Relaxed structures from a DFT study of acetylacetone (enol) adsorbed on α-quartz SiO2(0001) with 9.7 F per nm²

They can include metastable forms and reference structures, such as a clean host or a free molecule. Learned potentials proposed many of the starting structures, and made any amorphous part.

A slab (C5F14H22O72Si35), relaxed in r2SCAN+rVV10 with the first 56 atoms held:
148
Lattice="12.8783 0 0 -6.4392 11.153 0 0 0 31" pbc="T T F"
O 4.898 0.035 5
H 0.004 0.703 5.009
O 0.299 1.628 5
H 8.283 2.296 5.009
O 8.578 3.221 5
H 3.683 3.89 5.009
O 3.978 4.815 5
H -0.916 5.483 5.009
O -0.621 6.408 5
H 7.363 7.076 5.009
O 7.658 8.001 5
H 2.764 8.669 5.009
O 3.058 9.595 5
H -1.836 10.263 5.009
H 6.634 0.006 5.192
H 2.035 1.599 5.192
H 10.314 3.192 5.192
H 5.714 4.786 5.192
H 1.115 6.379 5.192
H -3.485 7.972 5.192
H 4.794 9.565 5.192
O 7.541 0.274 5.441
O 2.942 1.867 5.441
O -1.658 3.46 5.441
O 6.621 5.053 5.441
O 2.022 6.647 5.441
O -2.578 8.24 5.441
O 5.701 9.833 5.441
Si 4.106 0.968 6.098
Si -0.493 2.562 6.098
Si 7.786 4.155 6.098
Si 3.187 5.748 6.098
Si -1.413 7.341 6.098
Si 6.866 8.935 6.098
Si 2.267 10.528 6.098
O 9.677 0.513 6.697
O 5.077 2.107 6.697
O 0.478 3.7 6.697
O 8.757 5.293 6.697
O 4.157 6.887 6.697
O -0.442 8.48 6.697
O -5.042 10.073 6.697
O -0.869 1.538 7.291
O 7.41 3.131 7.291
O 2.81 4.724 7.291
O -1.789 6.317 7.291
O 6.49 7.911 7.291
O 1.891 9.504 7.291
O -2.709 11.097 7.291
Si 10.744 0.739 7.89
Si 6.144 2.333 7.89
Si 1.545 3.926 7.89
Si -3.054 5.519 7.89
Si 5.224 7.113 7.89
Si 0.625 8.706 7.89
Si -3.974 10.299 7.89
O 6.636 0.923 8.497
O 2.042 2.515 8.488
O 10.338 4.105 8.471
O 5.714 5.702 8.497
O 1.118 7.296 8.497
O -3.482 8.886 8.493
O 4.802 10.481 8.491
O 10.041 1.573 9.082
O 5.443 3.169 9.085
O 0.844 4.763 9.084
O 9.131 6.35 9.09
O 4.522 7.949 9.083
O -0.073 9.546 9.086
O -4.67 11.138 9.086
Si 1.721 1.481 9.689
Si 9.993 3.074 9.666
Si 5.385 4.662 9.69
Si 0.791 6.256 9.691
Si -3.809 7.848 9.688
Si 4.474 9.443 9.685
Si -0.125 11.04 9.696
O 8.521 3.364 10.248
O 4.859 0.154 10.333
O 0.254 1.75 10.303
O 3.92 4.92 10.31
O -0.675 6.522 10.307
O 7.598 8.099 10.295
O 3.008 9.707 10.3
O 7.41 0.079 10.87
O 2.816 1.681 10.859
O -1.812 3.261 10.858
O 6.471 4.851 10.874
O 1.88 6.444 10.872
O -2.724 8.042 10.873
O 5.561 9.63 10.866
Si 4.105 0.967 11.514
Si -0.494 2.574 11.478
Si 7.794 4.144 11.462
Si 3.181 5.731 11.499
Si -1.415 7.338 11.492
Si 6.871 8.924 11.483
Si 2.277 10.524 11.488
O 9.696 0.498 12.099
O 5.074 2.094 12.149
O 0.46 3.731 12.072
O 8.761 5.274 12.089
O 4.16 6.861 12.11
O -0.436 8.467 12.104
O -5.023 10.047 12.078
O 7.451 3.083 12.624
O -0.868 1.568 12.684
O 2.796 4.722 12.698
O -1.801 6.332 12.693
O 6.485 7.915 12.684
O 1.894 9.511 12.685
O -2.743 11.112 12.697
Si 10.822 0.655 13.24
Si 6.24 2.242 13.248
Si 1.575 3.835 13.235
Si -3.002 5.426 13.239
Si 5.291 7.013 13.243
Si 0.697 8.605 13.237
Si -3.954 10.244 13.273
F 2.089 2.385 13.564
F 10.449 4.017 13.643
F 5.869 5.606 13.647
F 1.269 7.191 13.626
F 4.96 10.399 13.638
F 6.789 0.832 13.682
F -3.392 8.848 13.735
F 10.19 1.27 14.532
F 5.722 2.97 14.528
F 0.93 4.451 14.515
F 9.241 6.049 14.524
F 4.67 7.633 14.539
F 0.089 9.217 14.541
F -4.695 10.891 14.484
O 4.132 0.775 15.625
H 3.406 2.106 15.576
O 3.206 3.053 15.924
H 0.209 11.043 16.515
C 4.812 0.931 16.67
H -1.163 10.017 16.891
C 3.96 3.179 16.993
H 4.215 5.275 16.956
C -0.709 10.983 17.106
C 4.756 2.143 17.419
C 3.877 4.505 17.654
H 2.837 4.731 17.898
H -0.447 11.059 18.16
H 5.362 2.264 18.305
H 4.484 4.544 18.554

A slab (C5F14H22O72Si35), relaxed in r2SCAN+rVV10 with the first 56 atoms held:
148
Lattice="12.8783 0 0 -6.4392 11.153 0 0 0 31" pbc="T T F"
O 4.898 0.035 5
H 0.004 0.703 5.009
O 0.299 1.628 5
H 8.283 2.296 5.009
O 8.578 3.221 5
H 3.683 3.89 5.009
O 3.978 4.815 5
H -0.916 5.483 5.009
O -0.621 6.408 5
H 7.363 7.076 5.009
O 7.658 8.001 5
H 2.764 8.669 5.009
O 3.058 9.595 5
H -1.836 10.263 5.009
H 6.634 0.006 5.192
H 2.035 1.599 5.192
H 10.314 3.192 5.192
H 5.714 4.786 5.192
H 1.115 6.379 5.192
H -3.485 7.972 5.192
H 4.794 9.565 5.192
O 7.541 0.274 5.441
O 2.942 1.867 5.441
O -1.658 3.46 5.441
O 6.621 5.053 5.441
O 2.022 6.647 5.441
O -2.578 8.24 5.441
O 5.701 9.833 5.441
Si 4.106 0.968 6.098
Si -0.493 2.562 6.098
Si 7.786 4.155 6.098
Si 3.187 5.748 6.098
Si -1.413 7.341 6.098
Si 6.866 8.935 6.098
Si 2.267 10.528 6.098
O 9.677 0.513 6.697
O 5.077 2.107 6.697
O 0.478 3.7 6.697
O 8.757 5.293 6.697
O 4.157 6.887 6.697
O -0.442 8.48 6.697
O -5.042 10.073 6.697
O -0.869 1.538 7.291
O 7.41 3.131 7.291
O 2.81 4.724 7.291
O -1.789 6.317 7.291
O 6.49 7.911 7.291
O 1.891 9.504 7.291
O -2.709 11.097 7.291
Si 10.744 0.739 7.89
Si 6.144 2.333 7.89
Si 1.545 3.926 7.89
Si -3.054 5.519 7.89
Si 5.224 7.113 7.89
Si 0.625 8.706 7.89
Si -3.974 10.299 7.89
O 6.633 0.922 8.497
O 2.044 2.517 8.492
O 10.345 4.105 8.461
O 5.706 5.701 8.503
O 1.12 7.298 8.499
O -3.481 8.885 8.49
O 4.802 10.482 8.493
O 10.037 1.574 9.079
O 5.443 3.168 9.087
O 0.843 4.765 9.081
O 9.133 6.349 9.092
O 4.522 7.949 9.082
O -0.075 9.547 9.086
O -4.667 11.138 9.088
Si 1.72 1.481 9.691
Si 9.995 3.077 9.656
Si 5.377 4.659 9.696
Si 0.794 6.256 9.693
Si -3.804 7.848 9.687
Si 4.473 9.442 9.685
Si -0.124 11.04 9.697
O 8.52 3.381 10.224
O 4.863 0.156 10.343
O 0.249 1.745 10.297
O 3.913 4.905 10.323
O -0.673 6.526 10.306
O 7.603 8.102 10.295
O 3.008 9.705 10.301
O 7.415 0.082 10.866
O 2.813 1.675 10.866
O -1.817 3.262 10.851
O 6.464 4.851 10.88
O 1.879 6.443 10.876
O -2.719 8.045 10.87
O 5.56 9.627 10.866
Si 7.798 4.148 11.447
Si 4.106 0.972 11.52
Si -0.491 2.583 11.469
Si 3.17 5.716 11.513
Si -1.412 7.338 11.493
Si 6.868 8.918 11.482
Si 2.28 10.525 11.489
O 0.467 3.742 12.041
O 9.701 0.498 12.096
O 8.757 5.278 12.085
O 4.156 6.844 12.118
O -0.438 8.467 12.113
O -5.032 10.047 12.087
O 5.07 2.1 12.163
O 7.472 3.067 12.596
O -0.869 1.583 12.68
O 2.772 4.719 12.714
O -1.802 6.327 12.689
O 6.484 7.903 12.677
O 1.893 9.514 12.687
O -2.738 11.118 12.711
Si 10.826 0.664 13.235
Si 6.269 2.226 13.229
Si -3.003 5.423 13.234
Si 5.286 7.011 13.248
Si 0.692 8.619 13.248
Si 1.539 3.848 13.255
Si -3.94 10.216 13.258
F 6.8 0.8 13.633
F 1.991 2.375 13.58
F 10.439 4.012 13.637
F 4.974 10.412 13.635
F 5.862 5.613 13.682
F 1.265 7.213 13.659
F -3.36 8.812 13.675
F 10.19 1.273 14.528
F 5.802 2.93 14.541
F 0.789 4.488 14.467
F 9.239 6.047 14.52
F 4.669 7.663 14.531
F 0.077 9.251 14.541
F -4.624 10.828 14.521
H 3.459 2.143 15.5
O 3.203 3.655 15.526
O 3.894 1.295 15.872
H 3.038 5.967 16.517
C 3.819 3.984 16.568
H 4.8 5.862 16.563
H 6.033 0.21 16.962
C 4.533 1.696 16.95
C 3.876 5.43 16.957
C 4.499 3.009 17.355
C 5.287 0.624 17.645
H -1.827 10.96 17.908
H 3.888 5.558 18.039
H 5.034 3.306 18.245
H 5.781 0.995 18.54

A slab (C5F14H22O72Si35), relaxed in r2SCAN+rVV10 with the first 56 atoms held:
148
Lattice="12.8783 0 0 -6.4392 11.153 0 0 0 31" pbc="T T F"
O 4.898 0.035 5
H 0.004 0.703 5.009
O 0.299 1.628 5
H 8.283 2.296 5.009
O 8.578 3.221 5
H 3.683 3.89 5.009
O 3.978 4.815 5
H -0.916 5.483 5.009
O -0.621 6.408 5
H 7.363 7.076 5.009
O 7.658 8.001 5
H 2.764 8.669 5.009
O 3.058 9.595 5
H -1.836 10.263 5.009
H 6.634 0.006 5.192
H 2.035 1.599 5.192
H 10.314 3.192 5.192
H 5.714 4.786 5.192
H 1.115 6.379 5.192
H -3.485 7.972 5.192
H 4.794 9.565 5.192
O 7.541 0.274 5.441
O 2.942 1.867 5.441
O -1.658 3.46 5.441
O 6.621 5.053 5.441
O 2.022 6.647 5.441
O -2.578 8.24 5.441
O 5.701 9.833 5.441
Si 4.106 0.968 6.098
Si -0.493 2.562 6.098
Si 7.786 4.155 6.098
Si 3.187 5.748 6.098
Si -1.413 7.341 6.098
Si 6.866 8.935 6.098
Si 2.267 10.528 6.098
O 9.677 0.513 6.697
O 5.077 2.107 6.697
O 0.478 3.7 6.697
O 8.757 5.293 6.697
O 4.157 6.887 6.697
O -0.442 8.48 6.697
O -5.042 10.073 6.697
O -0.869 1.538 7.291
O 7.41 3.131 7.291
O 2.81 4.724 7.291
O -1.789 6.317 7.291
O 6.49 7.911 7.291
O 1.891 9.504 7.291
O -2.709 11.097 7.291
Si 10.744 0.739 7.89
Si 6.144 2.333 7.89
Si 1.545 3.926 7.89
Si -3.054 5.519 7.89
Si 5.224 7.113 7.89
Si 0.625 8.706 7.89
Si -3.974 10.299 7.89
O 6.64 0.922 8.489
O 2.038 2.513 8.492
O 10.323 4.11 8.494
O 5.713 5.7 8.493
O 1.121 7.296 8.494
O -3.469 8.886 8.479
O 4.799 10.481 8.492
O 10.046 1.575 9.085
O 5.443 3.17 9.086
O 0.852 4.761 9.088
O 9.116 6.353 9.08
O 4.525 7.949 9.086
O -0.071 9.545 9.085
O -4.669 11.133 9.089
Si 1.715 1.477 9.689
Si 9.996 3.069 9.688
Si 5.391 4.664 9.691
Si 0.793 6.257 9.688
Si -3.811 7.851 9.671
Si 4.469 9.444 9.688
Si -0.121 11.04 9.688
O 4.853 0.152 10.305
O 0.25 1.738 10.307
O 8.529 3.334 10.301
O 3.931 4.933 10.322
O -0.683 6.509 10.287
O 7.597 8.132 10.265
O 3.005 9.71 10.306
O 7.41 0.091 10.862
O 2.805 1.671 10.868
O -1.797 3.255 10.871
O 6.488 4.857 10.862
O 1.876 6.45 10.874
O -2.734 8.032 10.86
O 5.557 9.636 10.87
Si 4.112 0.965 11.49
Si -0.492 2.546 11.497
Si 7.794 4.152 11.486
Si 3.184 5.75 11.504
Si -1.416 7.335 11.47
Si 6.872 8.928 11.47
Si 2.265 10.52 11.496
O -0.441 8.478 12.046
O 9.684 0.484 12.125
O 5.085 2.097 12.106
O 0.48 3.68 12.108
O 8.771 5.282 12.095
O 4.156 6.881 12.126
O -5.03 10.056 12.088
O 6.518 7.887 12.648
O -0.873 1.532 12.69
O 7.413 3.142 12.685
O 2.793 4.744 12.702
O -1.785 6.333 12.68
O 1.856 9.507 12.674
O -2.71 11.106 12.687
Si 6.214 2.244 13.243
Si -2.984 5.433 13.238
Si 5.321 7 13.232
Si 0.632 8.651 13.239
Si -3.911 10.203 13.236
Si 10.82 0.616 13.26
Si 1.596 3.841 13.258
F 6.787 0.833 13.642
F 10.463 4.023 13.643
F 5.878 5.574 13.596
F -3.341 8.793 13.637
F 4.977 10.365 13.631
F 2.174 2.434 13.664
F 1.146 7.239 13.698
F -0.111 9.322 14.442
F 5.597 2.861 14.541
F 0.954 4.46 14.543
F 9.27 6.058 14.527
F -4.539 10.828 14.524
F 10.219 1.249 14.557
F 4.775 7.628 14.551
O 2.587 9.285 15.588
H 2.829 7.754 15.754
O 2.638 6.864 16.21
H 0.408 11.052 16.307
H 8.517 0.459 16.429
C 1.825 9.501 16.563
C 1.357 10.901 16.828
C 1.785 7.147 17.168
H 0.862 5.251 17.284
C 1.366 8.437 17.397
H 1.188 11.079 17.89
C 1.336 5.971 17.955
H 0.681 8.639 18.207
H 2.201 5.472 18.397
H 0.639 6.255 18.739

A slab (C5F14H22O72Si35), relaxed in r2SCAN+rVV10 with the first 56 atoms held:
148
Lattice="12.8783 0 0 -6.4392 11.153 0 0 0 31" pbc="T T F"
O 4.898 0.035 5
H 0.004 0.703 5.009
O 0.299 1.628 5
H 8.283 2.296 5.009
O 8.578 3.221 5
H 3.683 3.89 5.009
O 3.978 4.815 5
H -0.916 5.483 5.009
O -0.621 6.408 5
H 7.363 7.076 5.009
O 7.658 8.001 5
H 2.764 8.669 5.009
O 3.058 9.595 5
H -1.836 10.263 5.009
H 6.634 0.006 5.192
H 2.035 1.599 5.192
H 10.314 3.192 5.192
H 5.714 4.786 5.192
H 1.115 6.379 5.192
H -3.485 7.972 5.192
H 4.794 9.565 5.192
O 7.541 0.274 5.441
O 2.942 1.867 5.441
O -1.658 3.46 5.441
O 6.621 5.053 5.441
O 2.022 6.647 5.441
O -2.578 8.24 5.441
O 5.701 9.833 5.441
Si 4.106 0.968 6.098
Si -0.493 2.562 6.098
Si 7.786 4.155 6.098
Si 3.187 5.748 6.098
Si -1.413 7.341 6.098
Si 6.866 8.935 6.098
Si 2.267 10.528 6.098
O 9.677 0.513 6.697
O 5.077 2.107 6.697
O 0.478 3.7 6.697
O 8.757 5.293 6.697
O 4.157 6.887 6.697
O -0.442 8.48 6.697
O -5.042 10.073 6.697
O -0.869 1.538 7.291
O 7.41 3.131 7.291
O 2.81 4.724 7.291
O -1.789 6.317 7.291
O 6.49 7.911 7.291
O 1.891 9.504 7.291
O -2.709 11.097 7.291
Si 10.744 0.739 7.89
Si 6.144 2.333 7.89
Si 1.545 3.926 7.89
Si -3.054 5.519 7.89
Si 5.224 7.113 7.89
Si 0.625 8.706 7.89
Si -3.974 10.299 7.89
O 6.641 0.923 8.493
O 2.043 2.515 8.488
O 10.334 4.107 8.478
O 5.715 5.702 8.496
O 1.119 7.296 8.497
O -3.481 8.886 8.492
O 4.797 10.48 8.491
O 10.045 1.575 9.084
O 5.444 3.169 9.086
O 0.844 4.763 9.085
O 9.129 6.35 9.088
O 4.518 7.947 9.082
O -0.073 9.546 9.085
O -4.669 11.138 9.086
Si 1.723 1.481 9.688
Si 9.996 3.074 9.674
Si 5.388 4.662 9.691
Si 0.792 6.256 9.691
Si -3.811 7.847 9.686
Si 4.465 9.441 9.684
Si -0.123 11.04 9.691
O 4.857 0.159 10.317
O 0.256 1.749 10.305
O 8.526 3.356 10.266
O 3.923 4.921 10.311
O -0.674 6.526 10.307
O 7.592 8.097 10.287
O 3.001 9.704 10.302
O 7.407 0.079 10.87
O 2.816 1.682 10.86
O -1.803 3.262 10.862
O 6.476 4.851 10.872
O 1.88 6.441 10.873
O -2.73 8.04 10.873
O 5.553 9.627 10.864
Si 4.111 0.968 11.505
Si -0.49 2.567 11.484
Si 7.792 4.143 11.473
Si 3.184 5.732 11.5
Si -1.417 7.34 11.491
Si 6.863 8.919 11.475
Si 2.271 10.521 11.493
O 9.692 0.493 12.103
O 5.078 2.089 12.146
O 0.47 3.712 12.092
O 8.761 5.276 12.095
O 4.16 6.864 12.111
O -0.445 8.474 12.105
O -5.031 10.048 12.062
O 7.44 3.097 12.643
O -0.868 1.555 12.683
O 2.801 4.723 12.7
O -1.799 6.331 12.691
O 6.488 7.914 12.68
O 1.885 9.508 12.689
O -2.736 11.098 12.677
Si 10.818 0.648 13.242
Si 1.598 3.818 13.241
Si -2.999 5.428 13.241
Si 5.292 7.014 13.246
Si 0.684 8.611 13.244
Si -3.947 10.228 13.241
Si 6.236 2.235 13.257
F 2.133 2.379 13.579
F 10.453 4.021 13.649
F 5.871 5.607 13.643
F 1.248 7.192 13.631
F 4.957 10.392 13.641
F 6.801 0.828 13.665
F -3.389 8.83 13.703
F 10.197 1.27 14.535
F 5.69 2.956 14.529
F 0.964 4.417 14.539
F 9.251 6.056 14.528
F 4.678 7.645 14.537
F 0.07 9.221 14.545
F -4.666 10.865 14.476
O 4.28 0.774 15.623
H 3.851 2.264 15.704
O 3.304 3.021 16.114
H -1.894 9.543 16.313
C 3.647 0.306 16.597
H -3.625 9.5 16.723
C -2.672 9.998 16.922
C 2.64 2.459 17.103
H 1.01 3.804 17.156
C 2.789 1.126 17.394
C 1.746 3.383 17.845
H -2.453 9.855 17.982
H 2.238 0.695 18.217
H 2.328 4.22 18.238
H 1.235 2.877 18.66
